At the HSE06+BSE level, Ca2V2O7 (C2/m) shows a binding energy of the lowest direct exciton of 2.259 eV, an energy of the lowest bright exciton of 3.116 eV and a refractive index at 589 nm with excitons of 1.985.
At the HSE06+BSE level, SrAl2SnO6 (R-3, No. 148) shows a binding energy of the lowest direct exciton of 0.760 eV, an energy of the lowest bright exciton of 5.035 eV and a refractive index at 589 nm with excitons of 1.772.
At the G0W0+BSE level, KHBrI (Pm, No. 6) shows a binding energy of the lowest direct exciton of 1.009 eV, an energy of the lowest bright exciton of 5.468 eV and a refractive index at 589 nm with excitons of 1.737.
According to HSE06+BSE, Cs3TeO4F (P-43m, No. 215) has a binding energy of the lowest direct exciton of 2.637 eV and an energy of the lowest bright exciton of 3.562 eV.
According to G0W0+BSE, CaPbSeO6 (P312, No. 149) has a binding energy of the lowest direct exciton of 0.575 eV and a refractive index at 589 nm with excitons of 2.161.
According to HSE06+BSE, Na3H2At (I4/mmm) has a binding energy of the lowest direct exciton of 0.637 eV, an energy of the lowest bright exciton of 3.871 eV and a refractive index at 589 nm with excitons of 2.250.
At the HSE06+BSE level, ScTaO4 (I4_1md, No. 109) shows a binding energy of the lowest direct exciton of 0.544 eV, an energy of the lowest bright exciton of 4.541 eV and a refractive index at 589 nm with excitons of 2.308.
According to HSE06+BSE, Mg2HfO4 (C2/m, No. 12) has a binding energy of the lowest direct exciton of 0.585 eV, an energy of the lowest bright exciton of 4.931 eV and a refractive index at 589 nm with excitons of 1.896.
At the G0W0+BSE level, SrZrSO6 (P312, No. 149) shows a binding energy of the lowest direct exciton of 0.772 eV, an energy of the lowest bright exciton of 3.633 eV and a refractive index at 589 nm with excitons of 1.921.
At the HSE06+BSE level, SrO2 (C2/c, No. 15) (at a pressure of 7.5 GPa) shows a binding energy of the lowest direct exciton of 1.671 eV and a refractive index at 589 nm with excitons of 1.892.
According to HSE06+BSE, CsGaS2 (C2, No. 5) has a binding energy of the lowest direct exciton of 1.221 eV and a refractive index at 589 nm with excitons of 2.053.
At the HSE06+BSE level, H3S2 (P1, No. 1) shows a binding energy of the lowest direct exciton of 2.255 eV, an energy of the lowest bright exciton of 3.882 eV and a refractive index at 589 nm with excitons of 1.917.